HfTa2Si6(001) surface in C222, 19.9 Å film by GGA-PBEsol → surface energy γ 2.6 J/m²